First-principles data

Mg2Y6C (C2/m) was studied in r²SCAN, where its mean Bader charge (Y) equals 1.07 e, its mean Bader charge (Mg) equals -1.61 e and its mean Bader charge (C) equals -2.53 e.
V2FePt2 (C2/m) was studied in r²SCAN, where its mean Bader charge (V) equals 1.13 e, its mean Bader charge (Fe) equals 0.26 e and its mean Bader charge (Pt) equals -1.26 e.